DFT results

Q: What does PBEsol give for In3PBi2 (P4/mmm)?
A: The lowest optical phonon at the zone centre (negative if imaginary) is 22.39 cm⁻¹.

Task: estimate the OFR2 result for Ca3Ta2O3Te4 (P63) (remark: doubtful: the average over energy may be far from the value at the Fermi level itself, and can even change the other way).
Answer: density of states within about 0.4 eV of the Fermi level 0.308 states/eV per atom

Task: estimate the r2SCAN result for ordered BeSiSb₀.₅As₁.₅ (C2) (remark: doubtful).
Answer: mean electron mass 0.30 electron masses

Q: What does HSE06 give for UPt₂In (Fm3̄m) (remark: not the ground state; doubtful: it includes the strain energy of another functional's geometry)?
A: The energy of formation is -0.8 eV per atom.

Task: estimate the PBEsol result for BaSn₂Te₃ (P3̄m1) (P3m1-type order, 17% pairs of dissimilar atoms).
Answer: energy relative to the P-3m1 order with 33% unlike pairs -12.65 meV/atom

Task: estimate the HSE06 result for Sr2Ca2AsBiO (I4mm) (+3% biaxial strain in the (110) plane, other dimensions held).
Answer: theoretical band gap 1.6 eV

Task: estimate the HSE06 result for Fe₃Ir₂PdNi₆ (Pmm2) (ε_biax = +1.2% in the (001) plane).
Answer: theoretical band gap 0.0 eV

Task: estimate the r2SCAN result for MgPtGa (P-62m).
Answer: volume 17 Å³ per atom